Mg2Ni12P7 (space group P-3) was studied in r2SCAN meta-GGA, where its average QTAIM atomic volume of Mg equals 5.5 Å³, its average QTAIM atomic volume of Ni equals 10.9 Å³ and its average QTAIM atomic volume of P equals 15.3 Å³.
CoNiAl2 (space group P4/mmm) was studied in r2SCAN meta-GGA, where its average QTAIM atomic volume of Co equals 18.2 Å³, its average QTAIM atomic volume of Ni equals 17.4 Å³ and its average QTAIM atomic volume of Al equals 5.4 Å³.
Within r2SCAN+rVV10, ZnGe2Cl6 (space group C2/c) is found to have an average QTAIM atomic volume of Zn of 12.7 Å³, an average QTAIM atomic volume of Ge of 18.9 Å³ and an average QTAIM atomic volume of Cl of 30.6 Å³.
Within r2SCAN meta-GGA, K2Li4AsP (space group Pmm2) is found to have an average QTAIM atomic volume of K of 24.9 Å³, an average QTAIM atomic volume of Li of 4.1 Å³, an average QTAIM atomic volume of As of 58.1 Å³ and an average QTAIM atomic volume of P of 55.5 Å³.
Within r2SCAN meta-GGA, NiPd3Pt12 (space group P4/mmm) is found to have an average QTAIM atomic volume of Ni of 9.8 Å³, an average QTAIM atomic volume of Pd of 13.5 Å³ and an average QTAIM atomic volume of Pt of 15.8 Å³.
C20H10F4I2N4 (space group P-1) was studied in r2SCAN+rVV10, where its average QTAIM atomic volume of C equals 9.6 Å³, its average QTAIM atomic volume of H equals 6.6 Å³, its average QTAIM atomic volume of N equals 15.5 Å³, its average QTAIM atomic volume of I equals 42.7 Å³ and its average QTAIM atomic volume of F equals 14.9 Å³.
Within r2SCAN+rVV10, C5H3N3O5 (space group Pna21) is found to have an average QTAIM atomic volume of C of 8.3 Å³, an average QTAIM atomic volume of H of 3.8 Å³, an average QTAIM atomic volume of O of 15.7 Å³ and an average QTAIM atomic volume of N of 8.7 Å³.
Within r2SCAN+U, AgMn3(CO3)4 (space group R32) is found to have an average QTAIM atomic volume of Ag of 17.8 Å³, an average QTAIM atomic volume of Mn of 9.5 Å³, an average QTAIM atomic volume of C of 3.0 Å³ and an average QTAIM atomic volume of O of 13.2 Å³.
LiAc(SO4)2 (space group P-3m1) was studied in r2SCAN meta-GGA, where its average QTAIM atomic volume of Li equals 3.1 Å³, its average QTAIM atomic volume of Ac equals 20.8 Å³, its average QTAIM atomic volume of S equals 3.4 Å³ and its average QTAIM atomic volume of O equals 15.7 Å³.
Within r2SCAN meta-GGA, Ca2AgIn8 (space group P4/mmm) is found to have an average QTAIM atomic volume of Ca of 14.5 Å³, an average QTAIM atomic volume of Ag of 22.0 Å³ and an average QTAIM atomic volume of In of 28.4 Å³.
Within r2SCAN meta-GGA, monazite samarium phosphate is found to have an average QTAIM atomic volume of Sm of 14.7 Å³, an average QTAIM atomic volume of P of 2.7 Å³ and an average QTAIM atomic volume of O of 13.5 Å³.
Fe2CoAl (space group F-43m) was studied in r2SCAN meta-GGA, where its average QTAIM atomic volume of Fe equals 12.8 Å³, its average QTAIM atomic volume of Co equals 14.9 Å³ and its average QTAIM atomic volume of Al equals 6.1 Å³.
SrCuAu4Zn2 (space group R-3m) was studied in r2SCAN meta-GGA, where its average QTAIM atomic volume of Sr equals 19.5 Å³, its average QTAIM atomic volume of Cu equals 11.0 Å³, its average QTAIM atomic volume of Au equals 24.1 Å³ and its average QTAIM atomic volume of Zn equals 13.4 Å³.
La3ZnGa3 (space group C2/m) was studied in r2SCAN meta-GGA, where its average QTAIM atomic volume of La equals 25.8 Å³, its average QTAIM atomic volume of Zn equals 20.7 Å³ and its average QTAIM atomic volume of Ga equals 27.1 Å³.
Within r2SCAN meta-GGA, Ta5Rh (space group C2/m) is found to have an average QTAIM atomic volume of Ta of 16.7 Å³ and an average QTAIM atomic volume of Rh of 19.6 Å³.
Fr3Mg2F7 (space group I4/mmm) was studied in r2SCAN meta-GGA, where its average QTAIM atomic volume of Fr equals 34.1 Å³, its average QTAIM atomic volume of Mg equals 5.0 Å³ and its average QTAIM atomic volume of F equals 14.6 Å³.
RbGaAl2Cl8 (space group R-3) was studied in r2SCAN+rVV10, where its average QTAIM atomic volume of Rb equals 28.9 Å³, its average QTAIM atomic volume of Ga equals 24.5 Å³, its average QTAIM atomic volume of Al equals 4.5 Å³ and its average QTAIM atomic volume of Cl equals 33.9 Å³.
Within r2SCAN meta-GGA, Sc2GeP (space group R-3m) is found to have an average QTAIM atomic volume of Sc of 11.2 Å³, an average QTAIM atomic volume of Ge of 30.0 Å³ and an average QTAIM atomic volume of P of 26.8 Å³.
Within r2SCAN meta-GGA, MoNi2Ir (space group Pnma) is found to have an average QTAIM atomic volume of Mo of 12.3 Å³, an average QTAIM atomic volume of Ni of 10.6 Å³ and an average QTAIM atomic volume of Ir of 16.9 Å³.
AgPb2Br5 (space group C2/c) was studied in r2SCAN+rVV10, where its average QTAIM atomic volume of Ag equals 19.5 Å³, its average QTAIM atomic volume of Pb equals 24.3 Å³ and its average QTAIM atomic volume of Br equals 32.6 Å³.
Within r2SCAN meta-GGA, RbNiUS4 (space group P21/m) is found to have an average QTAIM atomic volume of Rb of 27.8 Å³, an average QTAIM atomic volume of Ni of 11.8 Å³, an average QTAIM atomic volume of U of 18.6 Å³ and an average QTAIM atomic volume of S of 27.3 Å³.
Within r2SCAN meta-GGA, Sr2Pd2ZnGa (space group Ibam) is found to have an average QTAIM atomic volume of Sr of 21.8 Å³, an average QTAIM atomic volume of Pd of 32.8 Å³, an average QTAIM atomic volume of Zn of 16.8 Å³ and an average QTAIM atomic volume of Ga of 17.3 Å³.
Within r2SCAN meta-GGA, FeNi2AuN (space group P4/mmm) is found to have an average QTAIM atomic volume of Fe of 9.3 Å³, an average QTAIM atomic volume of Ni of 9.9 Å³, an average QTAIM atomic volume of Au of 19.2 Å³ and an average QTAIM atomic volume of N of 8.3 Å³.
Sc4Pd15Sn (space group P4/mmm) was studied in r2SCAN meta-GGA, where its average QTAIM atomic volume of Sc equals 9.9 Å³, its average QTAIM atomic volume of Pd equals 17.3 Å³ and its average QTAIM atomic volume of Sn equals 15.4 Å³.
EuPaP2 (space group R-3m) was studied in r2SCAN meta-GGA, where its average QTAIM atomic volume of Eu equals 19.6 Å³, its average QTAIM atomic volume of Pa equals 21.0 Å³ and its average QTAIM atomic volume of P equals 27.9 Å³.
Within r2SCAN+rVV10, C20H20Cl4CuN14 (space group P-1) is found to have an average QTAIM atomic volume of Cu of 10.8 Å³, an average QTAIM atomic volume of C of 9.1 Å³, an average QTAIM atomic volume of N of 14.6 Å³, an average QTAIM atomic volume of H of 5.8 Å³ and an average QTAIM atomic volume of Cl of 31.2 Å³.
Within r2SCAN+rVV10, SrInI3 (space group Cmcm) is found to have an average QTAIM atomic volume of Sr of 20.3 Å³, an average QTAIM atomic volume of In of 32.4 Å³ and an average QTAIM atomic volume of I of 52.2 Å³.
Within r2SCAN meta-GGA, CaMg2Zn2In2 (space group R-3m) is found to have an average QTAIM atomic volume of Ca of 15.4 Å³, an average QTAIM atomic volume of Mg of 9.0 Å³, an average QTAIM atomic volume of Zn of 24.5 Å³ and an average QTAIM atomic volume of In of 39.0 Å³.
Cs4NaAu3 (space group Pmm2) was studied in r2SCAN meta-GGA, where its average QTAIM atomic volume of Cs equals 46.6 Å³, its average QTAIM atomic volume of Na equals 33.6 Å³ and its average QTAIM atomic volume of Au equals 46.8 Å³.
CaSnSe2 (space group P4/mmm) was studied in r2SCAN+rVV10, where its average QTAIM atomic volume of Ca equals 14.1 Å³, its average QTAIM atomic volume of Sn equals 23.2 Å³ and its average QTAIM atomic volume of Se equals 34.1 Å³.
Y2O2S (space group Immm) was studied in r2SCAN meta-GGA, where its average QTAIM atomic volume of Y equals 13.7 Å³, its average QTAIM atomic volume of O equals 16.0 Å³ and its average QTAIM atomic volume of S equals 37.4 Å³.
Within r2SCAN+rVV10, C12H12AuClF6N3P (space group P-1) is found to have an average QTAIM atomic volume of F of 14.8 Å³.